Simulation summary

[rev-vdW-DF2//r²SCAN+rVV10] MgF2 (110), reaction Mg* + 2 F* + 2 SiBr4(g) → Mg vacancy + MgBr2(g) + 2 SiFBr3(g) at a top Mg atom (originally bonded to 5 F), 1.58 nm² surface cell (remark: r2SCAN+rVV10 missed its lab check on which materials etch): overall reaction energy per atom removed = 4.03 eV
[ωB97M-V//r²SCAN+rVV10] LaF3 (0001), reaction La* + 3 F* + en(g) → La vacancy + LaF3(en)(g) (en = ethylenediamine) at a top La atom (originally bonded to 9 F), 1.33 nm² surface cell (remark: not checked against measurements): overall reaction energy per atom removed = 4.87 eV
[HSE06-D3(BJ)//r²SCAN+rVV10] β-ZrF4(100) with one added ZrF4 unit, reaction Zr* + 4 F* + Sn(acac)2(g) → ZrF3(acac)(g) + SnF(acac)(g) at the added Zr atom (originally bonded to 6 F), 1.54 nm² surface cell (remark: r2SCAN+rVV10 missed its lab check on which materials etch): overall reaction energy per atom removed = 1.17 eV
[ωB97M-V//r²SCAN+rVV10] fluorinated wz-ZnO(10-10), 11.9 F nm⁻², reaction Zn* + 2 F* + Hdmae(g) → Zn vacancy + ZnF(dmae)(g) + HF(g) (dmae = 2-dimethylaminoethoxide) at a top Zn atom (originally bonded to 4 F and 1 O), 1.34 nm² surface cell (remark: r2SCAN+rVV10 missed its lab check on which materials etch; the surface is metastable, as it has a lower form): overall reaction energy per atom removed = 2.38 eV
[rev-vdW-DF2//r²SCAN+rVV10] InF3(01-12), reaction In* + 3 F* + Si(CH3)3(OCH3)(g) → In vacancy + InF2(OCH3)(g) + SiF(CH3)3(g) at a top In atom (originally bonded to 6 F), 1.17 nm² cell (remark: r2SCAN+rVV10 missed its lab check on which materials etch): overall reaction energy per atom removed = 4.03 eV
[rev-vdW-DF2//r²SCAN+rVV10] six-coordinated surface site of ScF3(100), reaction Sc* + 3 F* + Sn(acac)2(g) → Sc vacancy + ScF2(acac)(g) + SnF(acac)(g) at a top Sc atom (originally bonded to 6 F), 1.62 nm² surface cell (remark: r2SCAN+rVV10 missed its lab check on which materials etch; includes a rearrangement of the surface; the vacancy's form may be peculiar to r2SCAN+rVV10): overall reaction energy per atom removed = 3.27 eV
[RPBE//r²SCAN+rVV10] AlF3/α-AlF3(01-12) with one AlF3 unit added, reaction Al* + 3 F* + CH4(g) → AlF2(CH3)(g) + HF(g) at the added Al atom (originally bonded to 5 F), 1.92 nm² surface cell (remark: r2SCAN+rVV10 missed its lab check on which materials etch): overall reaction energy per atom removed = 3.45 eV
[r²SCAN+rVV10] NiCl2 (10-14), reaction Ni* + 2 Cl* + 2 HI(g) → Ni vacancy + NiI2(g) + 2 HCl(g) at a top Ni atom (originally bonded to 5 Cl), 1.44 nm² surface cell (remark: this method missed its lab check on which materials etch): overall reaction energy per atom removed = 2.92 eV
[HSE06-D3(BJ)//r²SCAN+rVV10] chlorinated monoclinic HfO2(-111), with 9.2 Cl per nm², reaction Hf* + 4 Cl* + TMEDA(g) → Hf vacancy + HfCl4(TMEDA)(g) (TMEDA = tetramethylethylenediamine) at a top Hf atom (originally bonded to 4 O and 3 Cl), 1.31 nm² cell (remark: not checked against measurements; includes the strain of a crowded layer; may include a rearrangement of the surface): overall reaction energy per atom removed = 0.09 eV
[rev-vdW-DF2//r²SCAN+rVV10] fluorinated bixbyite In2O3(111) with 3.4 F/nm², reaction In* + 3 F* + Zn(C2H5)2(g) → In vacancy + InF2(C2H5)(g) + ZnF(C2H5)(g) at a top In atom (originally bonded to 3 O and 3 F), 1.78 nm² surface cell (remark: r2SCAN+rVV10 missed its lab check on which materials etch): overall reaction energy per atom removed = 4.62 eV
[RPBE//r²SCAN+rVV10] Ru(0001) with an adatom, reaction Ru* + 2 HCl(g) + 3 CO(g) → RuCl2(CO)3(g) + H2(g) at the added Ru atom (originally bonded to 3 Ru), 1.57 nm² surface cell (remark: not checked against measurements; its electronic state is in doubt): overall reaction energy per atom removed = -3.65 eV
[r²SCAN+rVV10] YF3 (010), reaction Y* + 3 F* + 2 Ga(NMe2)3(g) → Y vacancy + YF(NMe2)2(g) + 2 GaF(NMe2)2(g) at a top Y atom (originally bonded to 8 F), 1.66 nm² surface cell (remark: this method missed its lab check on which materials etch): overall reaction energy per atom removed = 7.95 eV
[HSE06-D3(BJ)//r²SCAN+rVV10] amorphous HfF4, reaction Hf* + 4 F* + 3 HBr(g) → Hf vacancy + HfFBr3(g) + 3 HF(g) at a top Hf atom (originally bonded to 6 F), 1.39 nm² cell (remark: r2SCAN+rVV10 missed its lab check on which materials etch; one site of one small amorphous model): overall reaction energy per atom removed = 3.04 eV
[RPBE//r²SCAN+rVV10] MgCl2(10-14), reaction Mg* + 2 Cl* + 2 N2H4(g) → Mg vacancy + MgCl2(N2H4)2(g) at a top Mg atom (originally bonded to 5 Cl), 1.56 nm² cell (remark: not checked against measurements): overall reaction energy per atom removed = 0.02 eV
[r²SCAN+rVV10] bulk HfF4 in C2/c, etch reaction HfF4(s) + 4 HNMe2(g) → Hf(NMe2)4(g) + 4 HF(g): overall reaction energy per atom removed = 7.50 eV
[r²SCAN+rVV10] Cu(111) with an adatom, reaction Cu* + HCl(g) + PF3(g) → CuCl(PF3)(g) + 0.5 H2(g) at the added Cu atom (originally bonded to 3 Cu), 1.37 nm² surface cell (remark: not checked against measurements): overall reaction energy per atom removed = -0.57 eV
[r²SCAN+rVV10] SnF4 bulk in I4/mmm, etch reaction SnF4(s) + 2 Hacac(g) → SnF2(acac)2(g) + 2 HF(g): overall reaction energy per atom removed = 1.08 eV
[HSE06-D3(BJ)//r²SCAN+rVV10] LaCl3 bulk in P63/m, etch reaction LaCl3(s) + 2 Hhfac(g) → LaCl(hfac)2(g) + 2 HCl(g) (remark: only r2SCAN+rVV10 has a lab check's verdict): overall reaction energy per atom removed = 2.68 eV
[ωB97M-V//r²SCAN+rVV10] CoCl2 bulk in R-3m, etch reaction CoCl2(s) + pyridine(g) → CoCl2(py)(g) (py = pyridine) (remark: only r2SCAN+rVV10 has a lab check's verdict): overall reaction energy per atom removed = 1.03 eV
[rev-vdW-DF2//r²SCAN+rVV10] NiO bulk in Fm-3m, etch reaction NiO(s) + 2 Hacnac(g) → Ni(acnac)2(g) + H2O(g) (acnac = 4-iminopent-2-en-2-olate) (remark: only r2SCAN+rVV10 has a lab check's verdict): overall reaction energy per atom removed = -0.75 eV
[HSE06-D3(BJ)//r²SCAN+rVV10] MnCl2 bulk in R-3m, etch reaction MnCl2(s) + PMe3(g) → MnCl2(PMe3)(g) (remark: only r2SCAN+rVV10 has a lab check's verdict): overall reaction energy per atom removed = 1.23 eV
[HSE06-D3(BJ)//r²SCAN+rVV10] CaF2 bulk in Fm-3m, etch reaction CaF2(s) + Hhfac(g) → CaF(hfac)(g) + HF(g) (remark: only r2SCAN+rVV10 has a lab check's verdict): overall reaction energy per atom removed = 3.68 eV
[HSE06-D3(BJ)//r²SCAN+rVV10] NiF2 (110), reaction Ni* + 2 F* + 2 SiCl4(g) → Ni vacancy + NiCl2(g) + 2 SiFCl3(g) at a top Ni atom (originally bonded to 5 F), 1.20 nm² surface cell (remark: r2SCAN+rVV10 missed its lab check on which materials etch): overall reaction energy per atom removed = 3.09 eV
[ωB97M-V//r²SCAN+rVV10] fluorinated monoclinic HfO2(-111), with 18.3 F per nm², reaction Hf* + 4 F* + 2 H(Me2amd)(g) → Hf vacancy + HfF2(Me2amd)2(g) + 2 HF(g) (Me2amd = N,N'-dimethylacetamidinate) at a top Hf atom (originally bonded to already come out onto the surface, 6.3 Å from its site, and has 6 F), in a rebuilt form of the surface, 1.31 nm² cell (remark: r2SCAN+rVV10 missed its lab check on which materials etch; the surface has many rebuilt forms, and lower ones may exist; the surface is metastable, as it has a lower form): overall reaction energy per atom removed = 3.47 eV
[rev-vdW-DF2//r²SCAN+rVV10] clean Y2O3(111) surface of the bixbyite phase, reaction Y* + 3 HCl(g) + 2 CO(g) → Y vacancy holding 3 H + YCl3(CO)2(g) at a top Y atom (originally bonded to 5 O), 1.94 nm² surface cell (remark: not checked against measurements): overall reaction energy per atom removed = -1.26 eV
[RPBE//r²SCAN+rVV10] surface-fluorinated β-Ga2O3(010), 11.6 F nm⁻², reaction Ga* + 3 F* + 2 NMe3(g) → Ga vacancy + GaF3(NMe3)2(g) at a top Ga atom (originally bonded to 3 F and 2 O), 1.37 nm² surface cell (remark: not checked against measurements; the surface is metastable, as it has a lower form): overall reaction energy per atom removed = 0.44 eV
[rev-vdW-DF2//r²SCAN+rVV10] fivefold site on the (01-12) surface of GaF3, reaction Ga* + 3 F* + 2 Hhfac(g) → Ga vacancy + GaF(hfac)2(g) + 2 HF(g) at a top Ga atom (originally bonded to 5 F), 2.01 nm² surface cell (remark: r2SCAN+rVV10 missed its lab check on which materials etch): overall reaction energy per atom removed = 2.95 eV
[rev-vdW-DF2//r²SCAN+rVV10] amorphous Al2O3 with 7.2 F per nm², reaction Al* + 3 F* + 3 HNMe2(g) → Al vacancy + Al(NMe2)3(g) + 3 HF(g) at a top Al atom (originally bonded to 2 O and 2 F), 1.11 nm² cell (remark: r2SCAN+rVV10 missed its lab check on which materials etch; one patch of a glass that a learned potential made; the surface is metastable, as it has a lower form): overall reaction energy per atom removed = 5.78 eV
[rev-vdW-DF2//r²SCAN+rVV10] HfOF2 in amorphous form, reaction Hf* + 4 F* + 2 SiCl4(g) → Hf vacancy + HfF2Cl2(g) + 2 SiFCl3(g) at a top Hf atom (originally bonded to 6 F), 1.39 nm² surface cell (remark: r2SCAN+rVV10 missed its lab check on which materials etch; one site of one small amorphous model): overall reaction energy per atom removed = 1.71 eV
[HSE06-D3(BJ)//r²SCAN+rVV10] PdCl2 bulk in Pnnm, etch reaction PdCl2(s) + NH3(g) → PdCl2(NH3)(g) (remark: only r2SCAN+rVV10 has a lab check's verdict): overall reaction energy per atom removed = 1.30 eV